rev-vdW-DF2 on r2SCAN+rVV10 geometries run on B/P co-doped amorphous silica (3 B and 2 P per 14 Si, Si28B6P4O75 supercell), one Cl2 molecule, in the ring of 8 Si, 1 P and 9 O forming one cell's limiting constriction, whose centre lies 2.29 Å from the nearest atom of the undistorted network, shortest contact 2.68 Å for Cl···O (remark: not checked against measurements; the glass is a bond-switching model; bonds of the glass change; a lower path may be missing) finished: permeation activation energy EP (maximum along the most favorable pathway through the glass, measured from the free gas) = 2.11 eV, activation energy for diffusion, from the most stable site to the top of the easiest path through the glass = 2.66 eV
r2SCAN on r2SCAN+rVV10 geometries run on H-containing amorphous SiOCN (11 at.% H, simulated as Si40O40N18C10H14), one CH4 molecule, at one cell's bottleneck, in a ring of 11 Si, 2 C, 2 N and 7 O atoms, centred 2.29 Å from the nearest atom of the undisturbed glass, closest contact H to H 1.88 Å (remark: not checked against measurements; the glass is a bond-switching model) finished: permeation activation energy EP (maximum along the most favorable pathway through the glass, measured from the free gas) = 0.58 eV, activation energy for diffusion, from the most stable site to the top of the easiest path through the glass = 0.71 eV
PBE0-D3(BJ) on r2SCAN+rVV10 geometries run on organosilicate glass (SiCOH) in porous form (methyl:Si = 2:3, cell formula Si27C18O45H54), one triplet O2 molecule (remark: not checked against measurements; the glass is a bond-switching model; the search can miss sites where the gas takes an electron or reacts; in some cells the top is approximate, as no saddle converged, or a lower path may be missing) finished: median activation energy of permeability for 5 model cells (peak of the lowest-barrier path across the glass, gas-phase reference) = -0.12 eV, median diffusion barrier over 5 cells (highest point on the lowest-barrier path through the glass, relative to the lowest-energy site) = 0.05 eV
r2SCAN+rVV10 run on bond-switch-generated a-SiO2 of normal density, one triplet O2 molecule, at the bottleneck of one simulation cell, in a ring of 9 Si and 9 O, centered 1.98 Å from the nearest atom of the unperturbed glass, shortest O–O contact 2.49 Å (remark: this method missed its lab check on average over such films; the glass is a bond-switching model; the search can miss sites where the gas takes an electron or reacts) finished: permeation activation energy EP (maximum along the most favorable pathway through the glass, measured from the free gas) = 0.69 eV, activation energy for diffusion, from the most stable site to the top of the easiest path through the glass = 1.01 eV, ZPVE contribution to the permeation energy barrier = 0.05 eV
r2SCAN+rVV10 run on hydrogenated a-SiC containing 42 atom % H (Si40C44H60 supercell), one CH4 molecule, single-cell bottleneck, ring: 9 Si + 9 C, centre to nearest atom of unperturbed glass: 1.53 Å, shortest contact: H–H 1.67 Å (remark: not checked against measurements; the glass is a bond-switching model) finished: permeation activation energy EP (maximum along the most favorable pathway through the glass, measured from the free gas) = 2.52 eV, activation energy for diffusion, from the most stable site to the top of the easiest path through the glass = 2.89 eV, ZPVE contribution to the permeation energy barrier = 0.14 eV
rev-vdW-DF2 on r2SCAN+rVV10 geometries run on OSG (SiCOH) with one methyl group per three Si atoms (modeled as Si30C10O55H30), one HF molecule (remark: not checked against measurements; the glass is a bond-switching model; in some cells a lower path may be missing, or the gas only turns or shifts at the saddle) finished: median activation energy of permeability for 5 model cells (peak of the lowest-barrier path across the glass, gas-phase reference) = -0.12 eV, median diffusion barrier over 5 cells (highest point on the lowest-barrier path through the glass, relative to the lowest-energy site) = 0.41 eV
rev-vdW-DF2 on r2SCAN+rVV10 geometries run on Si32C16O48H32 model of organosilicate glass (SiCOH) in which one bridge in four is CH2, one HCl molecule, in the ring of 9 Si, 3 C and 6 O forming one cell's limiting constriction, whose centre lies 0.81 Å from the nearest atom of the undistorted network, shortest contact 1.61 Å for H···O (remark: not checked against measurements; the glass is a bond-switching model; the top is approximate, as no saddle converged) finished: permeation activation energy EP (maximum along the most favorable pathway through the glass, measured from the free gas) = 1.07 eV, activation energy for diffusion, from the most stable site to the top of the easiest path through the glass = 1.53 eV
rev-vdW-DF2 on r2SCAN+rVV10 geometries run on glassy InGaZnO4, one H2 molecule (remark: not checked against measurements; a learned potential made the glass; for the intact gas, which may also react with the glass; in some cells a lower path may be missing, or the gas reacts beyond the saddle) finished: median activation energy of permeability for 5 model cells (peak of the lowest-barrier path across the glass, gas-phase reference) = 1.76 eV
rev-vdW-DF2 on r2SCAN+rVV10 geometries run on H-free a-SiO_xC_y with 9 at.% C (cell composition Si42C10O64), one H2 molecule, at one cell's limiting aperture, a ring window of 9 Si and 9 O atoms, centered 2.41 Å from the closest atom of the undeformed glass, nearest contact H–O 2.11 Å (remark: not checked against measurements; the glass is a bond-switching model) finished: permeation activation energy EP (maximum along the most favorable pathway through the glass, measured from the free gas) = 0.15 eV, activation energy for diffusion, from the most stable site to the top of the easiest path through the glass = 0.29 eV
rev-vdW-DF2 on r2SCAN+rVV10 geometries run on glassy Si3N4, one Ar atom, at one cell's limiting aperture, a ring window of 7 Si and 7 N atoms, centered 1.15 Å from the closest atom of the undeformed glass, nearest contact Ar–N 2.51 Å (remark: not checked against measurements; a learned potential made the glass; bonds of the glass change; a lower path may be missing) finished: permeation activation energy EP (maximum along the most favorable pathway through the glass, measured from the free gas) = 6.97 eV, activation energy for diffusion, from the most stable site to the top of the easiest path through the glass = 5.76 eV
r2SCAN+rVV10 run on C96H54 model of a-C:H at 36 at% H, one CO2 molecule, one cell's permeation bottleneck, inside a ring of 21 C, center 1.52 Å from the nearest original glass atom position, tightest contact 1.83 Å from O to H (remark: not checked against measurements; the glass is a bond-switching model; for the intact gas, which may also react with the glass) finished: permeation activation energy EP (maximum along the most favorable pathway through the glass, measured from the free gas) = 1.97 eV, activation energy for diffusion, from the most stable site to the top of the easiest path through the glass = 1.90 eV, ZPVE contribution to the permeation energy barrier = 0.04 eV
PBE0-D3(BJ) on r2SCAN+rVV10 geometries run on glassy Al2O3, one Ar atom, at the bottleneck of one cell, in a ring of 6 Al and 6 O atoms, centered 1.42 Å from the nearest atom of the unperturbed glass, shortest contact Ar–Al 2.45 Å (remark: not checked against measurements; a learned potential made the glass; bonds of the glass change) finished: permeation activation energy EP (maximum along the most favorable pathway through the glass, measured from the free gas) = 4.43 eV
r2SCAN+rVV10 run on glassy HfO2, one He atom, at the bottleneck of one cell, in a ring of 5 Hf and 5 O atoms, centered 0.93 Å from the nearest atom of the unperturbed glass, shortest contact He–Hf 1.95 Å (remark: not checked against measurements; a learned potential made the glass; bonds of the glass change) finished: permeation activation energy EP (maximum along the most favorable pathway through the glass, measured from the free gas) = 1.27 eV, activation energy for diffusion, from the most stable site to the top of the easiest path through the glass = 1.05 eV, ZPVE contribution to the permeation energy barrier = 0.07 eV
r2SCAN+rVV10 run on Si32P4O74 supercell representing PSG with Si/P = 8, one NH3 molecule, one cell's bottleneck, ring atoms: 11 Si + 1 P + 12 O, center to nearest atom of undisturbed glass: 1.79 Å, shortest contact: N–Si 1.94 Å (remark: not checked against measurements; the glass is a bond-switching model) finished: permeation activation energy EP (maximum along the most favorable pathway through the glass, measured from the free gas) = 0.08 eV, activation energy for diffusion, from the most stable site to the top of the easiest path through the glass = 0.79 eV, ZPVE contribution to the permeation energy barrier = 0.16 eV
r2SCAN on r2SCAN+rVV10 geometries run on glassy AlN, one H2 molecule (remark: not checked against measurements; a learned potential made the glass; for the intact gas, which may also react with the glass; may be too low, as a cell with no path isn't counted) finished: median activation energy of permeability for 4 model cells (peak of the lowest-barrier path across the glass, gas-phase reference) = 4.25 eV, median diffusion barrier over 4 cells (highest point on the lowest-barrier path through the glass, relative to the lowest-energy site) = 3.76 eV
r2SCAN on r2SCAN+rVV10 geometries run on glassy Si4O5N2, one HF molecule, in the ring of 6 Si, 1 N and 5 O forming one cell's limiting constriction, whose centre lies 2.11 Å from the nearest atom of the undistorted network, shortest contact 1.55 Å for H···O (remark: not checked against measurements; a learned potential made the glass; for the intact gas, which may also react with the glass) finished: permeation activation energy EP (maximum along the most favorable pathway through the glass, measured from the free gas) = 0.62 eV, activation energy for diffusion, from the most stable site to the top of the easiest path through the glass = 1.06 eV
rev-vdW-DF2 on r2SCAN+rVV10 geometries run on amorphous SiO2 with one OH group to six Si (modelled as Si36O75H6), one HCl molecule, at one cell's bottleneck, in a ring of 10 Si and 10 O atoms, centred 2.24 Å from the nearest atom of the undisturbed glass, closest contact H to O 2.12 Å (remark: not checked against measurements; the glass is a bond-switching model) finished: permeation activation energy EP (maximum along the most favorable pathway through the glass, measured from the free gas) = 0.57 eV, activation energy for diffusion, from the most stable site to the top of the easiest path through the glass = 0.96 eV
r2SCAN+rVV10 run on amorphous sp²-bonded BN, one Xe atom, at one cell's bottleneck, in a ring of 8 B and 8 N atoms, centred 2.44 Å from the nearest atom of the undisturbed glass, closest contact Xe to B 2.63 Å (remark: not checked against measurements; the glass is a bond-switching model) finished: permeation activation energy EP (maximum along the most favorable pathway through the glass, measured from the free gas) = 3.39 eV, activation energy for diffusion, from the most stable site to the top of the easiest path through the glass = 3.04 eV, ZPVE contribution to the permeation energy barrier = 0.02 eV
r2SCAN on r2SCAN+rVV10 geometries run on SiN:H (amorphous, H content 20 at.%, model Si44N62H26), one N2 molecule, one cell, at the bottleneck, ring composition Si9N9, d(center–nearest atom, pristine glass) = 1.68 Å, contact d_min = 2.06 Å (N···H) (remark: not checked against measurements; the glass is a bond-switching model; for the intact gas, which may also react with the glass) finished: permeation activation energy EP (maximum along the most favorable pathway through the glass, measured from the free gas) = 1.44 eV, activation energy for diffusion, from the most stable site to the top of the easiest path through the glass = 1.59 eV
r2SCAN on r2SCAN+rVV10 geometries run on Si36N22C28H54 model of a-SiCN:H at 39 at% H, one HCl molecule, at the limiting aperture of a single model cell, centered 0.97 Å from the closest atom of the undeformed glass, with a nearest contact of 1.86 Å from diffusant H to network H (remark: not checked against measurements; the glass is a bond-switching model; for the intact gas, which may also react with the glass; the gas reacts beyond the saddle; one of the path's saddles is unconfirmed, so the barrier may be too low; the top is approximate, as no saddle converged) finished: permeation activation energy EP (maximum along the most favorable pathway through the glass, measured from the free gas) = 0.95 eV, activation energy for diffusion, from the most stable site to the top of the easiest path through the glass = 1.06 eV
r2SCAN on r2SCAN+rVV10 geometries run on H-containing amorphous SiBCN (8 at.% H, simulated as Si28B24N54C8H10), one triplet O2 molecule, bottleneck ring of one model cell (7 Si, 4 B, 11 N), center-to-nearest-atom distance 1.86 Å in the undisturbed glass, minimum contact distance 2.14 Å (O···H) (remark: not checked against measurements; the glass is a bond-switching model; the search can miss sites where the gas takes an electron or reacts; for the intact gas, which may also react with the glass) finished: permeation activation energy EP (maximum along the most favorable pathway through the glass, measured from the free gas) = 0.99 eV